compound  space group  system  functional  remark  result
trigonal Na2Mg2Zr8In3N4  P3m1  -  r²SCAN  -  calculated density 5.54 g/cm3; formation energy with respect to competing phases 38 meV per atom; cohesive energy E_c 5.04 eV atom⁻¹; density of states at the Fermi level 0.43 per eV per atom
ZnFe7Si4O16  P21/c  -  r2SCAN+U  -  magnetic moment 0.0 μ_B/atom
tetragonal LuPt2Cu  P4/mmm  -  r²SCAN  -  magnetic moment 0.0 μ_B/atom
Na2Sc2Hg3  I4/mmm  -  r2SCAN+rVV10  -  formation enthalpy -0.3 eV atom⁻¹
rhombohedral GeSb(PO4)3  R-3  -  r²SCAN  -  calculated density 3.78 g/cm3; formation energy with respect to competing phases -3 meV per atom; cohesive energy E_c 5.07 eV atom⁻¹
monoclinic La2ZnHfO6  P21/c  -  HSE  -  formation enthalpy -3.2 eV atom⁻¹
tetragonal ordered In0.5Ga0.5S  I4/mcm  -  r²SCAN  -  formation enthalpy -0.6 eV atom⁻¹
trigonal CsTl3Mo2O8  P-3m1  (0001) surface, against: GaAs  band alignment (HSE06, as a correction to r2SCAN+rVV10)  the crystal distorts in a learned potential  E_CBM − E_CBM(GaAs) for the most stable facet in HSE06 1.88 eV; E_v(GaAs) − E_v (HSE06, lowest-energy facet) 0.73 eV; minimum band offset relative to GaAs (HSE06) 0.73 eV
orthorhombic Ta5CuAu4  Cmmm  -  GGA-PBEsol  -  atomic volume 17 A^3/atom
monoclinic HfSnN2  P21/m  -  r²SCAN  -  calculated density 7.88 g/cm3; cohesive energy E_c 5.74 eV atom⁻¹
trigonal HgSbP  P3m1  (01-13) surface  r2SCAN+rVV10  perhaps lowered by a distortion  γ_surf 0.4 J/m²
Tl2WO6  P321  -  r2SCAN+rVV10  -  formation enthalpy -1.5 eV atom⁻¹